Simulation summary

| crystal | space group | system | method | remark | result |
|---|---|---|---|---|---|
| α-Al2O3 | R-3c | osmium substituting for aluminum, charge +1, spin 1, about C1 symmetry, nucleus: Al with 6 O at 1.83 to 2.00 Å, 2.87 Å from the atom with the most spin | hybrid DFT (HSE06) | not fully relaxed | quadrupole coupling constant C_Q(²⁷Al) -2.70 MHz; quadrupole asymmetry parameter 0.40; Voronoi spin population of the atom 0.004 electrons; s-projected spin magnetization within the atom's PAW sphere 0.002 electrons; atomic p spin population ρ_p (PAW sphere) 0.001 electrons |
| wurtzite AlN | P63mc | Ca on Al's site next to a vacancy of N, charge +1, spin 1/2, about Cs symmetry, nucleus: Al with 3 N at 1.82 to 1.85 Å, with the most spin, mean of 2 alike | r2SCAN on HSE06 geometries | - | quadrupole coupling constant C_Q(²⁷Al) 20.4 MHz; Voronoi spin population of the atom 0.241 electrons |